Computed values

A neutral Te-on-Pt antisite (site 3 of 3) in TaPt3Se6Te2 (P3m1) (36-atom cell, from the pure elements) was studied in rVV10, where its defect formation energy equals 1.52 eV. Within PET-OMAD-S (machine-learned potential), In8TeSeS2 (No. 8) is found to have a bulk modulus B of 37 GPa.